Simulation summary

crystal  symmetry  case  functional  result
rhodium aluminide  Pm-3m  vacancy-assisted Li migration, on Al's site, paired with a vacancy of Al  DFT-r2SCAN  net Bader charge of the Li atom in the transition state 0.85 e; μ(Li) at the transition state 0 Bohr magnetons; V$_{rel}$ (saddle point) -1.4 Å³; nearest lithium-rhodium distance at the transition state 2.59 Å; nearest lithium-aluminum distance at the transition state 2.92 Å
trinickel silicide  Pm-3m  Li substitutional on Si  DFT-r2SCAN  Li Bader charge 0.83 e; magnetic moment on the Li atom 0.01 Bohr magnetons; defect relaxation volume 0.7 Å³; shortest Li-Ni interatomic distance 2.48 Å